First-principles data

| compound | symmetry | system | theory | formation energy [eV] |
|---|---|---|---|---|
| Na3AgS2 | Ibam | neutral S vacancy, 24-atom cell, from the pure elements | r2SCAN | 3.76 |